Calculated properties

| formula | symmetry | case | method | remark | result | experiment |
|---|---|---|---|---|---|---|
| Fe3Ni | I4/mmm | Au substituting for Fe (site 1 of 2), 1 in 27 | SevenNet-0 (machine-learned potential) | - | substitution energy E_sub 1.06 eV | - |
| ScRhAu2 intermetallic | I4/mmm | (100) slab, 5.8 Å thick film | HSE12 | doubtful: it includes the strain energy of another functional's geometry | surface energy 1.83 J m⁻² | - |
| ordered InP0.5As0.5 | Pmm2 | neutral indium-site vacancy (site 2 of 5), 32-site supercell | r2SCAN+D4 | doubtful: the moment doesn't fit the electron count, so bands are partly filled on this k-mesh | total spin magnetic moment of the cell 1.902 μB; maximum local spin moment 0.244 μB | - |
| ordered Hf0.5Ti0.5CoCuAl | P-4m2 | neutral aluminum-site vacancy (8-fold site), 32 atoms per supercell, pure elements as reference | hybrid DFT (HSE06) | doubtful: it includes the strain energy of another functional's geometry | formation energy 3.49 eV | - |
| Ta3W2Al6 intermetallic | Cmmm | - | EAM (force field) | doubtful: it relaxed to a cell whose proportions differ from the given one's by over 8% | highest phonon frequency at q = 0 for the cell used in the calculation 288.0 cm⁻¹; mixing energy relative to Ta5Al6 and W5Al6 in the Cmmm structure -9.324 meV atom⁻¹ | - |
| La2Zn5Al3 | C222 | Ge substituting for Al (5-fold site), 1 in 9 | hybrid DFT (HSE06) | - | N(E) within ~0.4 eV of EF 0.334 states/eV per atom | - |
| BaNiO3 (barium nickel oxide) | P6_3mc | (11-20) slab, 5.6 Å thick film | DFT-PBEsol | - | mean nearest-neighbour distance 1.998 Å; film thickness (nucleus to nucleus) 4.749 Å; shortest interatomic distance 1.816 Å | - |
| Ta3Cu2AuZn6 | Cmmm | - | r2SCAN+rVV10 | - | V/N 14.5 Å3/atom | - |
| Pt5NiGeSi2 | Amm2 | - | DFT (r2SCAN) | - | V/N 14.5 Å3/atom | - |
| Pt3Ni4Ge4 (platinum nickel germanide) | P3m1 | palladium-for-platinum substitution (14-fold site), 1 of 9 replaced | hybrid DFT (HSE06) | - | N(E) within ~0.4 eV of EF 0.309 states/eV per atom | - |
| Ag5Al intermetallic | Cmmm | neutral silver-site vacancy (site 1 of 3), 36-atom cell, Ag-rich growth conditions | DFT (r2SCAN) | - | formation energy 0.64 eV | - |
| Sr2Pd2Ag intermetallic | P4/mbm | (100) slab, 14.8 Å thick film | hybrid DFT (HSE06) | - | calculated band-gap energy 0.00 eV | - |
| Sc5Co4Ga intermetallic | P4/mmm | (110) slab, 8.8 Å thick film | HSEsol | - | net magnetic moment μ 0.20 μB per atom | - |
| Nb2RhCo2 intermetallic | P4/mbm | (100) slab, 10.1 Å thick film | DFT (r2SCAN) | - | surface energy 2.87 J m⁻² | - |
| ScSiTe3 | P-31m | 2D form, 2L | r2SCAN+D3(BJ) | - | cleavage energy 0.29 J m⁻² | - |
| CdZn2SSe2 | I-4m2 | phosphorus-for-selenium substitution, 1 of 10 replaced | DFT (r2SCAN) | - | substitution energy E_sub 2.09 eV | - |
| vysotskite (PdS) | P42/m | Zn substituting for Pd (site 3 of 3), 1 in 16 | hybrid DFT (HSE06) | - | calculated widest DOS gap near the Fermi level EF 0.987 eV; calculated E_LUMO − E_HOMO 0.987 eV | PdS (P42/m): band gap 1.6 eV (approximate, n-type) |
| Ba2AuIn4Ge3 (barium gold indium germanide) | C222 | antimony-for-germanium substitution (4-fold site), 1 of 9 replaced | DFT (r2SCAN) | - | N(E) within ~0.4 eV of EF 0.367 states/eV per atom | - |
| Y4As3Te | P6_3/mmc | neutral arsenic-site vacancy (site 2 of 2), 48-site supercell | r2SCAN+SOC | - | N(E) within ~0.4 eV of EF 0.297 states/eV per atom | - |
| NbWMo3 intermetallic | I4mm | (100) slab, 9.5 Å thick film | PET-MAD-S 1.6 (machine-learned potential) | - | surface energy 3.39 J m⁻² | - |
| CdSe (cadmium selenide) | Pmmn | - | r2SCANh | - | calculated widest DOS gap near the Fermi level EF 1.664 eV; calculated E_LUMO − E_HOMO 1.664 eV | CdSe (wurtzite, P63mc): band gap 1.73 eV (at Γ) |
| chalcopyrite CuAlSe2 | I-42d | tantalum-for-copper substitution, 1 of 8 replaced | PBEsol+SOC | doubtful: the moment doesn't fit the electron count, so bands are partly filled on this k-mesh | total spin magnetic moment of the cell 3.856 μB; maximum local spin moment 1.711 μB; largest orbital moment magnitude on any atom 0.256 μB | - |
| Ca2Sc2Sb2P | I4/mmm | - | DFT (r2SCAN) | - | V/N 27.3 Å3/atom | - |
| ZnInGa | C2/m | (001) surface, 6.0 Å film | rev-vdW-DF2 | doubtful: it includes the strain energy of another functional's geometry | surface energy 0.72 J m⁻² | - |